Q: What does r²SCAN+rVV10 give for a free-standing (001) slab of polar orthorhombic (Pca21) Hf0.5Zr0.5O2 with 2 cation layers (P ∥ c, alternating Hf/Zr planes, 2 H2O(ads) per face and 1 H⁺ moved (P+ face → P− face) per 26 Å²) (remark: the same calculation in HSE06 missed its lab check; sensitive to the arrangement of H; the k-mesh can miss a band edge)?
A: The ionisation energy (from the bulk band edge, polarization's positive face) is 6.07 eV and the ionisation energy (from the bulk band edge, polarization's negative face) is 6.24 eV.